Computed values

## La2TaNb3Au4 (C222)
SG4 results
density of states N(E) averaged over approximately E_F ± 0.2 eV: 1.289 states/eV per atom